Calculated properties

At the r²SCAN+rVV10 level, monoclinic PAt3O4 [P2/c] shows a density of 6.27 g/cm3 and an energy relative to competing phases of -76 meV per atom.
According to r²SCAN, rhombohedral ScInO3 [R3c] has a density of 5.64 g/cm3 and a cohesion energy of 5.80 eV atom⁻¹.
According to r²SCAN, tetragonal LaYCo2C2 [P-4m2] has a density of 6.24 g/cm3, an energy relative to competing phases of 12 meV per atom, a cohesion energy of 5.74 eV atom⁻¹ and a density of states at the Fermi level of 0.46 per eV per atom.
According to r²SCAN+U, rhombohedral Li2WTcO6 [R3] has a density of 6.00 g/cm3 and an energy relative to competing phases of 85 meV per atom.
According to r²SCAN+rVV10, cubic FeNbTe [F-43m] has a density of 8.80 g/cm3, an energy relative to competing phases of 408 meV per atom, a cohesion energy of 4.67 eV atom⁻¹ and a density of states at the Fermi level of 0.78 per eV per atom.
At the r²SCAN level, orthorhombic HfCuSi [Pnma] shows a density of 9.98 g/cm3, a cohesion energy of 5.61 eV atom⁻¹ and a density of states at the Fermi level of 0.39 per eV per atom.
At the r²SCAN level, trigonal CrGe4 [P-3m1] shows a density of 5.46 g/cm3, an energy relative to competing phases of 30 meV per atom, a cohesion energy of 3.77 eV atom⁻¹ and a density of states at the Fermi level of 0.05 per eV per atom.
According to r²SCAN+rVV10, orthorhombic Ga3Br5 [Cmcm] has a density of 4.13 g/cm3, an energy relative to competing phases of 17 meV per atom and a cohesion energy of 2.83 eV atom⁻¹.
According to r²SCAN, rhombohedral Sc2In2N3 [R-3m] has a density of 5.79 g/cm3, an energy relative to competing phases of 174 meV per atom, a cohesion energy of 4.99 eV atom⁻¹ and a density of states at the Fermi level of 0.11 per eV per atom.
At the r²SCAN+rVV10 level, LiHgTe2 [R-3m] shows a density of 7.54 g/cm3, a cohesion energy of 2.17 eV atom⁻¹ and a density of states at the Fermi level of 0.566 per eV per atom.
At the r²SCAN+rVV10 level, orthorhombic Zn3SnO5 [Pmn21] shows a density of 6.26 g/cm3, an energy relative to competing phases of 14 meV per atom and a cohesion energy of 4.28 eV atom⁻¹.
At the r²SCAN level, monoclinic In3O4 [C2/c] shows a density of 7.14 g/cm3, an energy relative to competing phases of 51 meV per atom, a cohesion energy of 4.36 eV atom⁻¹ and a density of states at the Fermi level of 0.05 per eV per atom.
At the r²SCAN+U level, trigonal MgTi3O4 [P-31m] shows a density of 4.49 g/cm3 and an energy relative to competing phases of 56 meV per atom.
According to r²SCAN+U, monoclinic Li2FeF4 [C2] has a density of 2.93 g/cm3 and an energy relative to competing phases of 131 meV per atom.
According to r²SCAN+U+rVV10, triclinic Ni2PdSnO5 [P1] has a density of 7.12 g/cm3, an energy relative to competing phases of 71 meV per atom and a density of states at the Fermi level of 0.13 per eV per atom.
According to r²SCAN, Cr2Se3 [P-31c] has a density of 5.53 g/cm3, an energy relative to competing phases of -26 meV per atom, a cohesion energy of 3.75 eV atom⁻¹ and a density of states at the Fermi level of 0.03 per eV per atom. In experiments on Cr2Se3 (M (monoclinic, I2/m), C2/m), the density is 5.8 g/cm³. In experiments on Cr2Se3 (phase not stated), the cohesive energy is 3.47 eV per atom (heats of formation).
At the r²SCAN level, monoclinic Ca5CAs2 [P21/m] shows a density of 2.92 g/cm3, an energy relative to competing phases of 93 meV per atom, a cohesion energy of 3.81 eV atom⁻¹ and a density of states at the Fermi level of 0.11 per eV per atom.
At the r²SCAN+rVV10 level, tetragonal SF4 (sulfur(IV) fluoride) [P-421m] (non-spin-polarized) shows a density of 2.39 g/cm3 and a cohesion energy of 3.09 eV atom⁻¹.
At the r²SCAN+rVV10 level, monoclinic BiSbSe3 [P21/m] shows a density of 6.68 g/cm3, an energy relative to competing phases of 9 meV per atom and a cohesion energy of 3.04 eV atom⁻¹.
At the PBEsol level, Co2ZnAl [Fm-3m] shows a density of 7.75 g/cm3, an energy relative to competing phases of 36 meV per atom and a density of states at the Fermi level of 0.49 per eV per atom.
At the r²SCAN level, monoclinic Cr6C [C2/m] shows a density of 6.49 g/cm3, an energy relative to competing phases of 129 meV per atom, a cohesion energy of 3.95 eV atom⁻¹ and a density of states at the Fermi level of 0.24 per eV per atom.
At the r²SCAN+U level, tetragonal WBO4 [I41/a] shows a density of 9.02 g/cm3 and an energy relative to competing phases of 209 meV per atom.
According to r²SCAN, Ba3HfO5 [P4/nmm] has a density of 5.84 g/cm3, an energy relative to competing phases of 136 meV per atom and a cohesion energy of 6.10 eV atom⁻¹.
According to r²SCAN, hexagonal Hf2VMn3 [P63/mmc] has a density of 10.17 g/cm3, an energy relative to competing phases of 6 meV per atom, a cohesion energy of 4.70 eV atom⁻¹ and a density of states at the Fermi level of 0.65 per eV per atom.
According to r²SCAN+rVV10, trigonal PtIn2Se5 [P-3m1] has a density of 7.29 g/cm3, an energy relative to competing phases of 26 meV per atom, a cohesion energy of 3.68 eV atom⁻¹ and a density of states at the Fermi level of 0.08 per eV per atom.
At the r²SCAN+U level, triclinic CoFeF5 [P-1] shows a density of 3.93 g/cm3 and an energy relative to competing phases of 63 meV per atom.
According to r²SCAN+U, trigonal Cu2Co3O5 [P-3m1] has a density of 6.23 g/cm3 and an energy relative to competing phases of 48 meV per atom.
According to r²SCAN, orthorhombic GeRuO4 [P21212] has a density of 6.70 g/cm3, an energy relative to competing phases of 78 meV per atom and a cohesion energy of 5.02 eV atom⁻¹.
According to r²SCAN, rhombohedral NaRh2NbO6 [R-3] has a density of 5.82 g/cm3, an energy relative to competing phases of 119 meV per atom and a cohesion energy of 5.24 eV atom⁻¹.
At the r²SCAN+rVV10 level, tetragonal Cu4OI2 [I-42m] shows a density of 5.67 g/cm3 and a cohesion energy of 3.42 eV atom⁻¹.
According to r²SCAN, Ni4Sn7As6 [R-3] has a density of 7.41 g/cm3, an energy relative to competing phases of 75 meV per atom, a cohesion energy of 3.56 eV atom⁻¹ and a density of states at the Fermi level of 0.30 per eV per atom.
According to r²SCAN, trigonal TiCo5Bi [P3] has a density of 9.32 g/cm3, an energy relative to competing phases of 57 meV per atom, a cohesion energy of 4.43 eV atom⁻¹ and a density of states at the Fermi level of 0.43 per eV per atom.